Ni2CuGa (P4/mmm), +4.5% shear strain between [110] and [001]
functional: HSE06
density of states within about 0.2 eV of the Fermi energy: 0.219 states/eV per atom
energy relative to the unstrained structure: 8.142 meV per atom
shear stress: 5.074 GPa

NbRu2Pt (P4/mmm), +2.25% shear strain between [100] and [001]
functional: PBEsol
density of states within about 0.2 eV of the Fermi energy: 0.765 states/eV per atom
average Fermi velocity: 4.622 10⁵ m/s
energy relative to the unstrained structure: 5.286 meV per atom
shear stress: 5.162 GPa

Ruddlesden-Popper barium orthostannate, -1% [001] uniaxial strain
functional: GW (G0W0@HSE06)
calculated energy band gap: 5.14 eV

AgHSe (Aem2, #39), +3% equibiaxial strain in (100)
functional: optB88-vdW
lowest zone-centre optic mode frequency (negative when imaginary): 49.57 cm-1

MgCaZn3Te5 (Imm2, #44)
functional: SevenNet-l3i5 (machine-learned potential)
lowest zone-centre optic mode frequency (negative when imaginary): 30.28 cm-1

InAl2P2Sb (Cm, #8)
functional: HSE06
calculated minimum direct energy gap: 1.727 eV

MgLaPt2P2 (P-3m1, #164)
functional: r2SCAN
cell volume per atom: 18.9 Å^3/atom

CsBi2F7 (Cmmm, #65), under 7.5 GPa
functional: r²SCAN+D3(BJ)-ATM
calculated energy band gap: 4.21 eV